Calculations on an ordered alloy formed by replacing 1 out of every 16 Si atoms with Bi in silicon (Si) (#227) (neutral Si15Bi supercell, space group F-43m, uniaxial tension along [111], all other stress components relaxed) with r²SCAN yield a true stress at 15% tensile strain of 15.7 GPa, a true stress at 16% tensile strain of 15.7 GPa, a true stress at 17.5% tensile strain of 15.7 GPa and a true stress at 20% tensile strain of 14.9 GPa.
Calculations on cubic cobalt disilicide (CoSi2) (#225) (cubic fluorite phase, [110] tensile loading, zero lateral and shear stresses) with RPBE yield a true stress at 1% tensile strain of 1.89 GPa, a true stress at 2.5% tensile strain of 4.94 GPa, a true stress at 5% tensile strain of 10.2 GPa, a true stress at 7.5% tensile strain of 15.1 GPa, a true stress at 10% tensile strain of 19.3 GPa and a true stress at 12.5% tensile strain of 22.3 GPa.